- amorphous InGaZnO4 with a low mass density of 5.24 g cm⁻³, O atom (neighbours Ga at 1.94 Å (which has 5 O), Zn at 1.97 Å (4 O), Zn at 2.09 Å (4 O), In at 2.16 Å (5 O)), quenched structure 1, no defects: LAK ΔSCF on r2SCAN geometries (remark: not checked against measurements; a learned potential made the glass) core-level O 1s binding-energy shift (relative to its element's mean in the defect-free film) 0.29 eV